Ca2LaPt2PdGa3 (Amm2) | PET-OMat-S (machine-learned potential) (remark: without LO-TO splitting) | highest-frequency Γ mode without LO–TO splitting 214 cm⁻¹
RuIr₂Co (Pmmm, no. 47), 120° spin spiral | DFT (LDA) (remark: doubtful) | E − E(parallel-spin start) 10.91 meV per Co atom
Cd2Mn2SSe3 (P1), -1.2% uniaxial strain along [001] | PBEsol+DMFT | largest screened d-shell local moment in the paramagnetic phase 4.817 μ_B | maximum instantaneous local moment of a d shell 4.836 μ_B
Cr₂MoVN₄ (P6̄m2, no. 187), (0001)-plane biaxial strain: -1.5% | DFT-r2SCAN | average volume per atom 8.5 Å^3/atom